reaction Ru(acac)2(CO)2* → Ru(CH3C(O)CHC(CH2)O)(acac)(CO)2* + H* on Ru(10-15), acac: acetylacetonate
functional: r²SCAN+rVV10//rev-vdW-DF2
remark: this method puts whole depositions too far uphill
reaction energy at infinite separation of the adsorbed species: -2.36 eV

F-doped silicon oxide (SiOF) with 7 at.% F (amorphous Si<sub>36</sub>F<sub>8</sub>O<sub>68</sub> model), reaction Si-F + NH3 → Si-NH2 + HF of one molecule with one Si-F bond, at one 1.58 Å bond picked as typical, with the attacked Si bonded to F at 1.58, O at 1.60, O at 1.62 and O at 1.62 Å, and the leaving F to 1 Si
functional: PBE0-D3(BJ) on r²SCAN+rVV10 geometries
remark: barely checked against measurements; the glass is a bond-switching model; probably about 0.2 eV too low, to judge by coupled cluster on molecules
E(TS) − E(free molecule) − E(empty glass): 0.95 eV
E<sub>act</sub> with respect to the molecule's most favorable state next to the bond: 1.35 eV

HCl* dissociation into Cl* and H* on F-precovered, Si-terminated tetragonal MoSi<sub>2</sub>(112) (9.7 F/nm²), 1.24 nm² cell
functional: r²SCAN+rVV10//rev-vdW-DF2
remark: the same calculation in rev-vdW-DF2 missed its lab check on clean surfaces' barriers; the surface itself rearranges; may include a further rebuilding of the surface; any barrier to entering the layer is left out
E<sub>TS</sub> − E(gas-phase reactant): 0.26 eV

unsupported 4-cation-layer (101) slab cleaved from ferroelectric o-HfO<sub>2</sub> (Pca21), polar axis c, with 1 × (F⁻ added on the positive face and O replaced by F on the negative face) per 36 Å² cell
functional: one-shot HSE06 on r²SCAN+rVV10 orbitals and geometries
remark: not checked against measurements
surface energy per unit area (mean of both faces, relative to the crystal and free HF and H2O at 0 K): 1.0 J/m^2
relative energy (references: monoclinic P21/c bulk, free HF and free H<sub>2</sub>O, 0 K): 636.3 meV per cation
total energy of the corresponding bulk phase relative to the bulk m-phase (P21/c): 71.9 meV per cation
energy of reaction of HF with the clean slab to give surface charges and H<sub>2</sub>O, per charge pair (negative if downhill): -3.628 eV
Δ(E<sub>vac</sub> − E<sub>VBM</sub>) relative to the bare film (bulk VBM, mean of the two faces): 1.14 eV